{"formula": "monoclinic AgSeO3", "sg": "C2/m", "xc": "r2SCAN+rVV10", "minimum Se–O interatomic distance [angstrom]": 1.68, "minimum Ag–O interatomic distance [angstrom]": 2.12}
{"formula": "trigonal ordered WTe0.5Se0.5S", "sg": "P3m1", "xc": "HSE06", "calculated minimum direct band gap [eV]": 0.50, "calculated band gap with SOC [eV]": 0.17, "calculated lowest direct bandgap including spin-orbit interaction [eV]": 0.23}
{"formula": "tetragonal Ca2Rb3Br2Cl5", "sg": "I4/mmm", "xc": "r2SCAN+rVV10", "electron effective mass for density of states calculations [m_e]": 0.42, "CB effective density of states at 300 K [cm⁻³]": 6.8e+18, "energy distance from the lowest conduction band to the next [eV]": 0.33, "effective hole mass [m_e]": 6.9, "hole DOS mass m_dh [m_e]": 10, "effective density of states in the valence band at 300 K [cm⁻³]": 8.3e+20}
{"formula": "orthorhombic Zn3NiLa3", "sg": "Imm2", "xc": "r2SCAN", "bare intraband plasma frequency ħω_p [eV]": 2.65, "lowest principal unscreened plasma frequency [eV]": 2.05, "lowest plasmon excitation energy [eV]": 11.95, "−ε_1/ε_2 at 633 nm": 0.41, "solar-weighted absorptance of an optically thick sample [%]": 36, "fraction of daylight transmitted by a 10-nm-thick film [%]": 28}
{"formula": "triclinic Ga2BaSiS6", "sg": "P1", "xc": "r2SCAN", "energy spacing of the two uppermost valence bands [eV]": 0.13}
{"formula": "SrZnF4", "sg": "I4/mcm", "xc": "r2SCAN", "electron band mass [m_e]": 0.59}
{"formula": "monoclinic Sr12As5N2", "sg": "C2/m", "xc": "r2SCAN+rVV10", "C46 [GPa]": 2.9}
{"formula": "orthorhombic RhYSi2", "sg": "Cmcm", "xc": "r2SCAN", "bulk modulus K [GPa]": 133}
{"formula": "tetragonal SnGaPdIrSr", "sg": "P4/nmm", "case": "Mössbauer signal from 193Ir nuclei", "xc": "r2SCAN", "Ir Mössbauer shift δ (w.r.t. Ir metal) [mm/s]": 0.50}
{"formula": "tetragonal Sn3Y", "sg": "I4/mmm", "xc": "r2SCAN", "mean atoms-in-molecules (AIM) charge on Y [e]": 1.53, "mean atoms-in-molecules (AIM) charge on Sn [e]": -0.51}
{"formula": "tetragonal AlBa2O3F", "sg": "P4/nmm", "xc": "r2SCAN", "shear modulus [GPa]": 46.7, "modulus of elasticity [GPa]": 121, "Poisson's ratio σ": 0.29, "density [g/cc]": 5.79, "bulk modulus B [GPa]": 94.6, "Ranganathan–Ostoja-Starzewski anisotropy index": 1.4}
{"formula": "tetragonal AgMgSc", "sg": "I4mm", "xc": "r2SCAN", "EFG tensor eigenvalue V_zz for Sc [×10²¹ V/m²]": -0.58, "Sc quadrupolar asymmetry parameter η_Q": 0.00, "absolute value of eQV_zz/h at the scandium nucleus [MHz]": 3.08, "highest Sc NQR frequency [MHz]": 0.660, "EFG tensor eigenvalue V_zz for Mg [×10²¹ V/m²]": -0.29, "Mg quadrupolar asymmetry parameter η_Q": 0.00}
{"formula": "rhombohedral GaAg2PdSc4", "sg": "R-3m", "xc": "r2SCAN", "bulk modulus K [GPa]": 96}
{"formula": "tetragonal GaZn2PdBa", "sg": "P4/mmm", "xc": "r2SCAN", "L*": 80, "a* coordinate in CIELAB color space": -1, "CIELAB yellow-blue coordinate b*": -2, "CIELAB chroma C*": 2}
{"formula": "TiTaCAs", "sg": "P63mc", "xc": "r2SCAN", "absolute value of eQV_zz/h at the tantalum nucleus [MHz]": 168, "highest Ta NQR frequency [MHz]": 35.9, "EFG tensor eigenvalue V_zz for C [×10²¹ V/m²]": 0.19, "C quadrupolar asymmetry parameter η_Q": 0.00, "EFG tensor eigenvalue V_zz for As [×10²¹ V/m²]": -4.42, "As quadrupolar asymmetry parameter η_Q": 0.00}
{"formula": "monoclinic NpInI6", "sg": "C2", "case": "Mössbauer signal from 237Np nuclei", "xc": "r2SCAN+rVV10", "isomer shift at Np nuclei (NpAl2 standard) [mm/s]": 26}
{"formula": "VPO4", "sg": "P63mc", "xc": "r2SCAN+U", "E(VB) − E(VB−1) in the spin channel of the valence-band maximum [eV]": 0.09}
{"formula": "CuPdCl4", "sg": "P-1", "xc": "r2SCAN+rVV10", "pressure coefficient of the band gap dE_g/dP [meV/GPa]": -58.2, "calculated ∂E_g/∂(ln V) [eV]": 0.95, "calculated hydrostatic deformation potential of the lowest direct gap (dE/d ln V) [eV]": 0.88, "d ln M/d ln V": 0.09, "bulk modulus B [GPa]": 16.4}
{"formula": "orthorhombic Bi3GaBa2", "sg": "Pmm2", "xc": "r2SCAN+rVV10", "dip position in the reflection spectrum [nm]": 670, "dip reflectance [%]": 39}
{"formula": "monoclinic ordered CaHf0.5Ti0.5N2", "sg": "P2/m", "xc": "r2SCAN", "C46 [GPa]": 4.1}
{"formula": "KAsO3", "sg": "Pbcn", "xc": "r2SCAN shifted to the HSE06 gap", "long-wavelength index of refraction": 1.64, "high-frequency dielectric constant": 2.70, "refractive index at 589 nm": 1.66, "long-wavelength birefringence": 0.067, "birefringence Δn at 589 nm": 0.069, "Abbe value": 49}
{"formula": "NaV2O4", "sg": "C2/c", "xc": "HSE06", "magnitude of the largest V magnetic moment within atomic spheres [Bohr magnetons]": 1.16}
{"formula": "tetragonal Ga2Pd2La", "sg": "P4/nmm", "xc": "r2SCAN", "La-5d N(E_F) per eV per La atom": 0.92, "La-4f N(E_F) per eV per La atom": 0.099, "Pd-4d N(E_F) per eV per Pd atom": 0.25, "Ga-4s N(E_F) per eV per Ga atom": 0.056, "Ga-4p N(E_F) per eV per Ga atom": 0.70}
{"formula": "cubic AlCuCoV", "sg": "F-43m", "xc": "r2SCAN", "minimum Co–Al interatomic distance [angstrom]": 2.51, "minimum V–Co interatomic distance [angstrom]": 2.51, "minimum V–Cu interatomic distance [angstrom]": 2.51}